Within HSE12s, Ni5S8 [#12] is found to have a N(E) within ~0.4 eV of EF of 0.224 states/eV per atom.

A Mo atom occupying a vanadium lattice site (Mo_V) in Rh3V [#221] (1 in 8) was studied in DFT-HSE06, where its N(E) within ~0.4 eV of EF equals 0.429 states/eV per atom.